Calculated properties

SrCaV₄O₈ in C2
functional: r²SCAN+U
net magnetization: 0.00 μB per atom

RbZnP in P6₃/mmc
functional: r²SCAN+rVV10
net magnetization: 0.00 μB per atom

Na₂PbNiO₄ in C2/c
functional: r²SCAN+U
net magnetization: 0.00 μB per atom

Ti6Ru5OsP6 in Amm2
functional: r²SCAN+rVV10
net magnetization: 0.00 μB per atom